Calculated properties

HSE06 at r2SCAN's lattice predicts that P on Te's site in zinc-blende CdTe in F-43m (charge -1, Td symmetry) has a mean distance from P to 4 Cd neighbours (for the defect's P, 64-site cell, one k-point) of 2.517 Å.